Calculated properties

| formula | symmetry | system | method | remark | result |
|---|---|---|---|---|---|
| O at the coincidence interface of Mo(110) with two sheets of graphene | - | area per solute 1.12 nm², commensurate at 16:22 surface cells, twist angle of 6.2°, in-plane strains of -0.1% and -2.6% in the graphene | RPBE+D4 | not checked against measurements; an idealized interface, with no sites tried inside the graphene; its dispersion energy is unsure; its electronic state is unsure | segregation energy from an interstitial site in bulk Mo (negative if bound) (most stable site) -3.38 eV |
| amorphous InGaZnO_x (In/Ga/Zn molar ratio 3/1/1) | - | H atom (neighbours Zn at 1.68 Å (which has 3 O), Zn at 1.82 Å (3 O), In at 2.25 Å (5 O); nearest O at 2.55 and 2.75 Å) at an O vacancy holding one H (charge +1; as H on metal; the missing O was bonded to 2 In and 2 Zn; nearest metals Zn at 1.9 Å, Zn at 1.9 Å, In at 2.1 Å, In at 2.5 Å and Zn at 3.7 Å) | LAK on r2SCAN geometries | such values missed their lab check, which had only other elements; a learned potential made the glass | quadrupole coupling C_Q of ²H 0.051 MHz; field-gradient asymmetry η 0.67 |
| tetragonal Ti2CN | I41/amd, no. 141 | diffusion of interstitial F, resting state F_N plus kicked-out N, rate-limiting saddle of three-dimensional migration, CN = 3 Ti + 2 N + 2 C, off-lattice host N | r2SCAN | - | Bader charge of F -0.79 e; Bader volume of F 7.8 Å³ |
| clean Si(111) 2×2 adatom reconstruction | - | band of the symmetric Ge-H stretch of GeH3 bonded to Si (2 modes per cell) at the reacting site after the step Ge2H6(g) → GeH3* + GeH3* (at an adatom and the nearest rest atom (bare Si and bare Si)), lateral cell size 1.5 nm² | rev-vdW-DF2 | not checked against measurements; the product may have lower forms | infrared intensity (per cell, field normal to the surface) 82 km/mol |
| amorphous Si2N2O with 1.7 NH2, 3.4 OH and 3.4 NH per nm² | - | etch step (*N)(*O)2Si(NH2) + HF(g) → (*N)(*O)SiF(NH2) + *OH (HF breaking the Si-O back bond), at the Si that starts bonded to O at 1.63, O at 1.64, N at 1.71 and N at 1.72 Å, whose 1.63 Å bond breaks, 1.18 nm² cell | RPBE//r2SCAN+rVV10 | not checked against measurements; one patch of a glass that a learned potential made; one site of one small amorphous model; the surface is metastable, as it has a lower form | adsorption energy before reaction (negative if bound) -0.61 eV; reaction energy (from the separated reactants to the product, at the best site found) -0.09 eV |
| α-cristobalite SiO2(101) with a trimethylsiloxy grafting density of 2.4 nm⁻² and 2.4 OH groups per nm² | - | band of the antisymmetric deformation of CH3 bonded to Si (6 modes per cell) at the reacting site after the step O-H* + HfCl4 → O-HfCl3* + HCl, lateral cell size 1.6 nm² | rev-vdW-DF2 | such values missed their lab check in r2SCAN+rVV10; one of several forms of this termination; the product may have lower forms | harmonic wavenumber (intensity-weighted mean) 1404 cm-1 |
| V_O near the SiO2/Si(001) interface | - | 0.0 Å into the Si from interface 1, total charge 0, reaction: Si-Si + NH3 → Si-NH2 + H-Si | HSE06 + transition-state theory with a kT/h prefactor | one path at one site in one model; the bonds that change differ from those named; may include a change elsewhere in the stack; more than one step, with one saddle converged; not checked against measurements | log10 of the zero-point-corrected forward rate per second (at 125 °C) -10.1; log10 of the zero-point-corrected forward rate per second (at 400 °C) -0.5; log10 of the zero-point-corrected reverse rate per second (at 125 °C) -4.5; log10 of the zero-point-corrected reverse rate per second (at 400 °C) 2.9 |
| amorphous InGaZnO_x (In/Ga/Zn molar ratio 1/2/1) | - | O atom (bonded to 2 In, 1 Ga and 1 Zn at 1.92 to 2.30 Å), pristine structure from quench run 7 | r2SCAN | such values missed their lab check; a learned potential made the glass | quadrupole coupling C_Q of ¹⁷O 3.54 MHz; field-gradient asymmetry η 0.57 |
| NiCp(NO) adsorbed on Al/Ni-terminated NiAl(110) precovered with 12.8 Al per nm² | - | simulation cell of 0.94 nm² in the surface plane | rev-vdW-DF2 | the surface itself rearranges | Ni-N bond length within the adsorbate 2.04 Å; N-O bond length within the adsorbate 1.54 Å |
| F/c-TaN(100) (cubic phase) with 15.6 F atoms nm⁻² adsorbed on the originally clean surface | - | removal of one surface atom as TaF5(g), lateral cell area of 0.77 nm² | r2SCAN+rVV10 | not checked against measurements; a rebuilt layer, which a real surface needn't reach; an upper bound; r2SCAN+rVV10's magnetism here may be an artefact; the slab may be too thin; the starting surface has a lower form | removal energy (at the easiest site found, with any ligands taken from the surface) 6.91 eV |
| NbC | Fm-3m | F trapped at a vacancy of Nb, F next to 5 Nb and 7 C, host C displaced off the lattice sites | RPBE on rescaled r2SCAN geometries | not checked against measurements | binding energy of interstitial F to the vacancy (positive if they attract, without zero-point energy) 3.58 eV; binding energy of interstitial F to the vacancy (positive if they attract, with zero-point energy from r2SCAN) 3.58 eV |
| fluorinated m-HfO2(-111) with 18.3 F/nm² | - | reaction Hf* + 4 F* + 2 HCl(g) → Hf vacancy + HfF2Cl2(g) + 2 HF(g) at a top Hf atom (originally bonded to 6 F; already out on the surface, 6.3 Å from its lattice site), rebuilt surface geometry, in-plane cell area 1.31 nm² | ωB97M-V//r2SCAN+rVV10 | r2SCAN+rVV10 missed its lab check on which materials etch; the surface has many rebuilt forms, and lower ones may exist; the surface is metastable, as it has a lower form | overall reaction energy per atom removed 2.95 eV |
| hexagonal titanium aluminum nitride Ti2AlN | P63/mmc, no. 194 | Cd at the N position (Cd_N) | r2SCAN | not checked against measurements | solution energy (against bulk Cd and N2) 10.88 eV |
| InN (space group P63mc) with 1.39% O occupancy of the N sites (4.5×10²⁰ O atoms per cm³) | - | neutral dopants arranged periodically, fixed undoped r2SCAN cell, without spin-orbit interaction | LAK on r2SCAN geometries | not checked against measurements | Fermi level above the conduction band edge (undoped host with as many electrons in jellium) 1.181 eV |
| InP | F-43m | ordered alloy with N on 1 of 8 P sites, neutral In8P7N cell of symmetry F-43m | RPBE | - | mean lattice constant a (of the host's cell) 5.905 Å |
| monoclinic indium aluminum nitride InAl7N8 | Cm, no. 8 | Mn at the In position (Mn_In), chemically ordered alloy | r2SCAN | - | local moment on the Mn atom (charge 0, in its PAW sphere) 3.58 μB; local moment on the Mn atom (charge -1, in its PAW sphere) 4.25 μB |
| polar Pca2_1 Hf0.5Zr0.5O2(001) slab between the (110) faces of two chromium electrodes shorted together | - | monodomain ferroelectric 8 cation layers thick, bcc Cr strained to be commensurate with it, ordered cation sublattice, sharp interfaces, zero of polarization at cubic fluorite | HSE06 band edges on the r2SCAN+rVV10 line-up | this method missed its lab check; the electrode is strained by up to 5.4% | electron barrier (interface that the polarization points away from) 2.08 eV; electron barrier (interface that the polarization points toward) 2.38 eV; hole barrier (interface that the polarization points away from) 3.70 eV; hole barrier (interface that the polarization points toward) 3.40 eV |
| amorphous InGaZnO_x (In/Ga/Zn molar ratio 1/3/6) | - | O atom (neighbours Ga at 1.80 Å (which has 4 O), Zn at 1.89 Å (4 O), Zn at 1.95 Å (4 O)), undefected host, quenched structure no. 8, broadening width 1 eV, energies corrected to reproduce the experimental peak in ZnO | LAK with a full core hole on r2SCAN geometries | such values missed their lab check; a learned potential made the glass | peak energy of the O K-edge absorption (5th of 5 peaks) 546.0 eV |
| bare TiN(100) | - | surface Ti atom (bonded to 5 N, and to Cl of the adsorbate; 0.1 Å below the adsorbate-free surface's top heavy atom) beside the adsorbed product of the step AlMe2Cl → AlMeCl* + Me*, coverage 0.86 per nm² | PBEsol ΔSCF on r2SCAN+rVV10 geometries | its lab check passed, but had no case like this; the program warned about the relaxation's electronic state; its calibration, in a metal, may not carry over; the product may have lower forms | core-level Ti 2p3/2 binding energy (from the Fermi level, calibrated to one measured line) 454.87 eV |
| amorphous oxide of Ga and Zn in the atomic ratio 5:1 | - | O atom (neighbours Ga at 1.84 Å (which has 5 O), Ga at 1.85 Å (3 O), Zn at 2.04 Å (5 O); 3.39 Å from the defect) at an O vacancy with two H 2.3 and 2.4 Å away (charge +1; as H2; the missing O was bonded to 3 Ga; the metals nearest to the vacant site are Ga at 1.7 Å, Ga at 2.6 Å, Ga at 2.8 Å, Ga at 2.9 Å and Ga at 3.4 Å) | HSE06 on r2SCAN geometries | not checked against measurements; a learned potential made the glass; this form is never the stable one in HSE06 | isotropic ¹⁷O hyperfine coupling -63.9 MHz; principal ¹⁷O hyperfine value (smallest in size) -50.7 MHz; principal ¹⁷O hyperfine value (middle in size) -51.4 MHz; principal ¹⁷O hyperfine value (largest in size) -89.4 MHz |
| c-boron nitride | - | vacancy–Mg defect pair (Va_B–Mg_B), charge -1, spin 1/2, about C1 symmetry, nucleus: B with 4 N at 1.50 to 1.58 Å, 1.53 Å from the atom with the most spin | HSE06 | the ground state is unsure; in a test radical the isotropic part was over 25% off the all-electron value | principal ¹¹B hyperfine value (smallest in size) -11.7 MHz; principal ¹¹B hyperfine value (middle in size) -18.8 MHz; principal ¹¹B hyperfine value (largest in size) -19.8 MHz; core-polarization part of the isotropic ¹¹B hyperfine coupling 1.87 MHz |
| Al(N(CH3)2)(dmap) adsorbed on Al/Cu-terminated η2-CuAl(001) (axes b < c < a) | - | dmap: 1-dimethylamino-2-propoxide | RPBE//rev-vdW-DF2 | the same calculation in rev-vdW-DF2 missed its lab check | formation energy (against Al(s), CH4(g), H2O(g), NH3(g) and H2(g)) 5.98 eV |
| SiHCl3(ads) → SiCl3(ads) + H(ads) on WSi2(112) (tetragonal, Si termination, Cl precoverage 8.0 nm⁻²) | - | simulation cell of 1.24 nm² in the surface plane | rev-vdW-DF2 | this method missed its lab check on clean surfaces' barriers; the surface itself rearranges; the layer rearranges into a lower form than its reference; counts from the reactant's rearranged layer; the top may be too high, as its layer is in a higher form than the reactant's; may include a further rebuilding of the surface | activation barrier from the adsorbed reactant 2.95 eV |
| NH2/NH-terminated β-Si3N4(0001) (6.0 and 6.0 nm⁻², respectively) | - | reaction N-H* + N-Ga(NH2)2* → (N)2Ga(NH2)* + NH3 (condensation; following N-H* + GaMe3 → N-GaMe2* + CH4 and then N-GaMe2* + NH3 → N-GaMe(NH2)* + CH4 and then N-GaMe(NH2)* + NH3 → N-Ga(NH2)2* + CH4; the grafted Ga is bonded to one N and one NH2 of the surface), periodic cell with a 1.50 nm² cross section | r2SCAN+rVV10 | not checked against measurements; a higher saddle may lie on the way; the saddle covers only part of the step | activation barrier 0.69 eV; reverse barrier (from the adsorbed products) 0.55 eV |